{"formula": "GaAlP2", "sg": "P2/m", "case": "neutral P-on-Ga antisite, 48-atom cell, from the pure elements", "xc": "HSE06", "remark": "doubtful: it includes the strain energy of another functional's geometry", "formation energy [eV]": 2.83}